Simulation summary

formula & symmetry & functional & remark & result \\
\hline
Pb3Ge5Se2Te6 & Cm & DFT-r2SCAN & doubtful: it includes the strain energy of another functional's geometry & formation energy -0.20 eV per atom \\
hexagonal Mo$_2$Ti & P6$_3$/mmc, no. 194 & DFT-HSE06 & - & density of states within about 0.4 eV of the Fermi level 0.478 states/eV per atom; shear modulus (Hill average) 71.30 GPa; Young's modulus (Hill average) 192.6 GPa; elastic constant C11 342.8 GPa; elastic constant C12 158.7 GPa; elastic constant C13 156.3 GPa \\